Simulation summary

Task: estimate the WC result for TiTa2NbCo8 (Pmm2).
Answer: electronic density of states near the Fermi level (within about 0.4 eV) 1.513 states/eV per atom, spin polarization near the Fermi level -14.60 % and maximum local spin moment 0.510 μ_B

Task: estimate the vdW-DF2 result for Cs3Au2Br (P4/mmm) (remark: doubtful: it includes the strain energy of another functional's geometry).
Answer: ΔH_f -1.21 eV per atom

Task: estimate the HSE06 result for a substitutional arsenic impurity at the sulfur site (As_S) in Mg2Cd2STe3 (Pm) (1 of 4 replaced).
Answer: calculated HOMO-LUMO energy gap ΔE_HL 0.000 eV

Task: estimate the LDA result for the (11-20) HfNbCN surface (P3m1) (film 7.8 angstroms in thickness) (remark: doubtful: it includes the strain energy of another functional's geometry).
Answer: surface energy γ 3.53 J m⁻²

Q: What does HSE06 give for CaPbHf2O6 (Imm2)?
A: The lattice constant a is 5.791 Å, the b-axis length is 8.064 Å and the lattice parameter c is 5.744 Å.

Task: estimate the r²SCAN result for the (001) Co2PtNi8 surface (C2/m) (film 5.4 angstroms in thickness).
Answer: work function 4.32 eV

Task: estimate the PBEsol result for a (110) film of Sr2Ir (about 8 Å thick, with Co for the outermost Ir).
Answer: magnetic moment 0.27 Bohr magnetons per atom

Task: estimate the r²SCAN result for a substitutional tin impurity at the antimony site (Sn_Sb) (site 1 of 3) in Ga7As4Sb3 (P1) (1 of 6 replaced) (remark: doubtful).
Answer: substitution energy 0.83 eV

Q: What does PBEsol give for Sr2FeAuO6 (R-3) (remark: not the ground state; doubtful: the moment doesn't fit the electron count, so bands are partly filled on this k-mesh)?
A: The electronic density of states near the Fermi level (within about 0.4 eV) is 0.266 states/eV per atom, the spin polarization near the Fermi level is -8.69 % and the maximum local spin moment is 2.621 μ_B.

Task: estimate the HSE06 result for a neutral vacant sulfur site (Va_S) in Pb6S2Se3Te (P-1) (periodic cell with 36 atoms).
Answer: calculated largest energy gap near the Fermi level 0.544 eV and calculated HOMO-LUMO energy gap ΔE_HL 0.544 eV

Task: estimate the MS-PBEl result for a substitutional indium impurity at the silicon site (In_Si) (site 2 of 5) in Ge6Si5C (Pmm2) (1 of 20 replaced).
Answer: electronic density of states near the Fermi level (within about 0.4 eV) 0.097 states/eV per atom

Task: estimate the SevenNet-l3i5+D3(BJ) (machine-learned potential) result for Ba2Sr3Au2O8 (Fmm2).
Answer: B_0 85 GPa

Q: What does N12-SX give for the (001) surface of Ge2Si3 (C2/c) (9.3 Å film, hydrogen-capped)?
A: The IP is 5.13 eV.

Task: estimate the optB88-vdW result for the (10-10) Sc2SnN surface (P6_3/mmc) (film 14.1 angstroms in thickness).
Answer: electronic density of states near the Fermi level (within about 0.2 eV) 0.577 states/eV per atom

Task: estimate the MACE-MPA-0 (machine-learned potential) result for BaPd4Ge4 (I4/m).
Answer: V/N 20.1 Å^3/atom

Q: What does LDA give for the (001) Ti3Al surface (Pmmn) (film 10.1 angstroms in thickness)?
A: The electronic density of states near the Fermi level (within about 0.2 eV) is 1.213 states/eV per atom.

Q: What does PBEsol give for the (001) surface of PdIn4 (P4/nbm) (11.6 Å film)?
A: The work function is 3.84 eV.

Q: What does r²SCAN give for a substitutional palladium impurity at the vanadium site (Pd_V) (7-fold site) in V5S4 (I4/m) (1 of 15 replaced)?
A: The lattice constant a is 8.941 Å, the lattice parameter c is 3.222 Å, the average distance from the dopant site to its 7 nearest neighbors is 2.557 Å and the relative change in volume per atom is 1.981 %.

Task: estimate the r²SCAN result for a neutral S vacancy (next to 1 Sn and 2 W) in a sheet of SnWMoS6 (27-atom cell).
Answer: IP 5.57 eV

Task: estimate the HSE06 result for Cu4InGaAl2S8 (Amm2).
Answer: 50th-percentile optical transition energy 7.222 eV and ΔE_mix vs. I-42m Cu2InAlS4 and I-42m Cu2GaAlS4 5.024 meV/atom

Task: estimate the r²SCAN result for SrIrSiGe2 (Fmm2).
Answer: calculated energy gap 0.00 eV

Task: estimate the r²SCAN+SOC result for a substitutional aluminum impurity at the indium site (Al_In) (next to 4 Ag and 8 Ti) in Ti4AgIn3 (Fmmm) (1 of 12 replaced) (remark: doubtful: it includes the strain energy of another functional's geometry).
Answer: substitution energy -0.15 eV

Task: estimate the HSE06 result for Zn5Te2SSe2 (P1) (remark: doubtful: it includes the strain energy of another functional's geometry).
Answer: ΔE_mix vs. C2 Zn5S3Se2 and C2 Zn5Te3Se2 13.48 meV/atom

Task: estimate the HSE06 result for a neutral vacant niobium site (Va_Nb) in L21 NbCo2Al (periodic cell with 32 atoms) (remark: doubtful).
Answer: spin polarization near the Fermi level -8.90 %